DFT results

r2SCAN gives a neutral Cl vacancy (site 1 of 3) in Sr6CSeCl6 [P4/mmm] (28-atom cell) (remark: doubtful: the moment doesn't fit the electron count, so bands are partly filled on this k-mesh) a net spin magnetic moment per cell of 1.22 μB and a largest local magnetic moment (spin contribution) of 0.063 μB.

HSE06 gives the (100) surface plane of RbK2NbO4 [I-42m] (slab thickness = 14.8 Å) a conduction band minimum below the vacuum level of 1.81 eV.

LDA predicts that SrCrMn2F8 [Cmmm] (remark: not the ground state) has a largest local magnetic moment (spin contribution) of 4.601 μB.

WC gives the (100) surface plane of Ba4LaO5 [I4] (slab thickness = 4.3 Å) a calculated E_gap of 0.00 eV.